Calculated properties

Cd2ZnS2Se (P3m1) (+2.4% uniaxial strain along [11-20]) was studied in Stillinger-Weber (force field), where its strain energy equals 4.340 meV atom⁻¹ and its σ (uniaxial, tension positive) equals 2.388 GPa.

tetragonal WSi₂ (I4/mmm) (-1.5% biaxial strain in the (100) plane) was studied in PET-OMat-S (machine-learned potential), where its strain energy equals 8.930 meV atom⁻¹ and its half-trace of the in-plane stress tensor (compression negative) equals -7.171 GPa.

A freestanding sheet of SnS₂ (+1.6% uniaxial strain along a shortest lattice vector) was studied in DFT-PBE, where its strain energy equals 1.753 meV atom⁻¹ and its uniaxial membrane stress (negative in compression) equals 0.959 N/m.

SnGe7 (Pmm2) (-1.6% biaxial strain in the (001) plane) was studied in DFT-PBE, where its strain energy equals 5.803 meV atom⁻¹ and its half-trace of the in-plane stress tensor (compression negative) equals -2.164 GPa.

Within MACE-MPA-0 (machine-learned potential), RuCo₃Si₄ (R3) (+2% biaxial strain in the (0001) plane, other dimensions held) is found to have a strain energy of 13.56 meV atom⁻¹ and a half-trace of the in-plane stress tensor (compression negative) of 8.916 GPa.

Within SevenNet-0 (machine-learned potential), Ni3Ag3Sn2 (Pmm2) (-1% biaxial strain in the (010) plane) is found to have a strain energy of 0.860 meV atom⁻¹ and a half-trace of the in-plane stress tensor (compression negative) of -0.849 GPa.

β-Li₃N (+2.25% biaxial strain in the (10-10) plane) was studied in DFT (LDA), where its strain energy equals 3.664 meV atom⁻¹ and its half-trace of the in-plane stress tensor (compression negative) equals 3.641 GPa.

Within MACE-MPA-0+D3(BJ) (machine-learned potential), Cs₂RbI₃ (I4/mmm) (-1.5% uniaxial strain along [001]) is found to have a strain energy of 1.039 meV atom⁻¹ and a σ (uniaxial, tension positive) of -0.435 GPa.

Within CHGNet 0.3.0 (machine-learned potential), Pb₂SeS (P4/mmm) (+2.4% uniaxial strain along [001]) is found to have a strain energy of 0.517 meV atom⁻¹ and a σ (uniaxial, tension positive) of 0.213 GPa.

vacancy-ordered double perovskite Rb₂SnCl₆ (Fm-3m) (-1.5% uniaxial strain along [110]) was studied in DFT-PBEsol, where its strain energy equals 0.402 meV atom⁻¹ and its σ (uniaxial, tension positive) equals -0.311 GPa.

Within Tersoff (force field), SiGe (Pm) (-2% uniaxial strain along [001]) is found to have a strain energy of 3.838 meV atom⁻¹ and a σ (uniaxial, tension positive) of -2.861 GPa.

Within DFT-PBE, Al4SbPAs2 (Pm) (-2% biaxial strain in the (001) plane) is found to have a strain energy of 9.133 meV atom⁻¹ and a half-trace of the in-plane stress tensor (compression negative) of -3.074 GPa.

Within MACE-MPA-0 (machine-learned potential), Cd₆S₂Se₃Te (P31m) (+2.4% uniaxial strain along [0001], other dimensions held) is found to have a strain energy of 3.792 meV atom⁻¹ and a σ (uniaxial, tension positive) of 1.681 GPa.

Within DFT-PBE, tetragonal SrHfO₃ (I4/mcm) (+2.25% uniaxial strain along [100], other dimensions held) is found to have a strain energy of 5.067 meV atom⁻¹ and a σ (uniaxial, tension positive) of 5.451 GPa.

In₂SeS (P-6m2) (-1.5% uniaxial strain along [11-20], other dimensions held) was studied in PBE+D3(BJ), where its strain energy equals 1.437 meV atom⁻¹ and its σ (uniaxial, tension positive) equals -1.066 GPa.

Within PET-MAD-S 1.6 (machine-learned potential), Ti₂NbTa₂C₅ (R3m) (-1% biaxial strain in the (0001) plane) is found to have a strain energy of 3.064 meV atom⁻¹ and a half-trace of the in-plane stress tensor (compression negative) of -4.559 GPa.

Within MACE-MPA-0 (machine-learned potential), Zn₂Cd₂SeTe₃ (R3m) (-1.2% biaxial strain in the (0001) plane) is found to have a strain energy of 2.293 meV atom⁻¹ and a half-trace of the in-plane stress tensor (compression negative) of -0.988 GPa.

Within DFT-PBEsol, epsilon-FeSi (+1.6% biaxial strain in the (001) plane, other dimensions held) is found to have a strain energy of 8.994 meV atom⁻¹ and a half-trace of the in-plane stress tensor (compression negative) of 8.268 GPa.

Within DFT-PBE, Pb₃Ti₂SnO₉ (Cm) (-2% uniaxial strain along [001]) is found to have a strain energy of 1.759 meV atom⁻¹ and a σ (uniaxial, tension positive) of -1.688 GPa.

TiGeO₄ (Cmmm) (+0.8% biaxial strain in the (001) plane) was studied in PET-OMat-S+D3(BJ) (machine-learned potential), where its strain energy equals 1.433 meV atom⁻¹ and its half-trace of the in-plane stress tensor (compression negative) equals 2.793 GPa.

Within MACE-MPA-0 (machine-learned potential), InGaAlAs3 (P3m1) (-4.5% biaxial strain in the (0001) plane, other dimensions held) is found to have a strain energy of 53.75 meV atom⁻¹ and a half-trace of the in-plane stress tensor (compression negative) of -8.297 GPa.

Within SevenNet-l3i5 (machine-learned potential), GeSi2O6 (C2) (+2.4% biaxial strain in the (001) plane, other dimensions held) is found to have a strain energy of 3.699 meV atom⁻¹ and a half-trace of the in-plane stress tensor (compression negative) of 1.769 GPa.

alpha-LiH₂N (I-4) (-4.5% biaxial strain in the (110) plane) was studied in DFT-PBEsol, where its strain energy equals 6.517 meV atom⁻¹ and its half-trace of the in-plane stress tensor (compression negative) equals -3.186 GPa.

Within DFT-PBEsol, In5N2P3 (Imm2) (-0.75% uniaxial strain along [100]) is found to have a strain energy of 0.409 meV atom⁻¹ and a σ (uniaxial, tension positive) of -0.775 GPa.

Within DFT-PBE, Ba₄SbNbS₈ (C2/m) (-1.2% uniaxial strain along [010]) is found to have a strain energy of 1.113 meV atom⁻¹ and a σ (uniaxial, tension positive) of -1.131 GPa.

Sc₂In₃AlN₆ (Pm) (-2% uniaxial strain along [100]) was studied in SevenNet-l3i5 (machine-learned potential), where its strain energy equals 3.628 meV atom⁻¹ and its σ (uniaxial, tension positive) equals -4.908 GPa.

Within PET-OMat-S (machine-learned potential), zinc-blende ZnSe (F-43m) (+1% biaxial strain in the (111) plane) is found to have a strain energy of 1.750 meV atom⁻¹ and a half-trace of the in-plane stress tensor (compression negative) of 1.163 GPa.

rutile GeO₂ (+1.5% uniaxial strain along [001], other dimensions held) was studied in rigid-ion Morse (force field), where its strain energy equals 3.656 meV atom⁻¹ and its σ (uniaxial, tension positive) equals 8.139 GPa.

beta-Si₃N₄ (+0.75% biaxial strain in the (0001) plane) was studied in DFT-PBE, where its strain energy equals 1.988 meV atom⁻¹ and its half-trace of the in-plane stress tensor (compression negative) equals 3.982 GPa.

Within MACE-MPA-0 (machine-learned potential), SiSn (P3m1) (+2% biaxial strain in the (11-20) plane, other dimensions held) is found to have a strain energy of 9.036 meV atom⁻¹ and a half-trace of the in-plane stress tensor (compression negative) of 2.517 GPa.

EuAl2Si2 (P-3m1) (+1.5% uniaxial strain along [0001], other dimensions held) was studied in PET-OMat-S (machine-learned potential), where its strain energy equals 1.461 meV atom⁻¹ and its σ (uniaxial, tension positive) equals 1.466 GPa.

Within PET-OMat-S (machine-learned potential), Zr₂Ni (I4/mcm) (+2.4% biaxial strain in the (001) plane, other dimensions held) is found to have a strain energy of 17.00 meV atom⁻¹ and a half-trace of the in-plane stress tensor (compression negative) of 5.926 GPa.